Nb₃Ir₅ (P4/mmm) / DFT-r2SCAN / volume: 15 Å³ per atom
Ti₂TaSn₂C₂ (R3̄m) / DFT-r2SCAN / density: 8.47 g/cm³ / cohesive energy: 6.21 eV/atom / states at Fermi level: 0.325 per eV per atom